First-principles data

At the GGA-PBE level, LiAgMn₂O₄ in P2/m shows a magnetic moment of 1.0 μB per atom.